{"formula": "bare Mo(110) versus amorphous Si3N4 with 4.3 NH2 and 4.3 NH per nm²", "case": "initial uptake of MoCl5 after the inhibitor acetylacetone (enol) (100 Pa; a layer with a one-molecule gap in each cell wherever it stays), precursor at 10 Pa", "xc": "transition-state theory on r²SCAN+rVV10 (no better than guessing on published processes)", "remark": "this method missed its lab check on sticking probabilities; first steps on ideal surfaces, not a film's selectivity; one patch of a glass that a learned potential made; the slab has a lower form; this approach missed its lab check on selectivity; uptake on Mo(110) may be too high; uptake on Si3N4 may be too high", "log10 of the Mo(110)/Si3N4 uptake rate ratio at 250 °C": 0.0, "log10 of the Mo(110)/Si3N4 uptake rate ratio at 400 °C": 0.1, "log10 of the Mo(110)/Si3N4 uptake rate ratio at 550 °C": 7.1}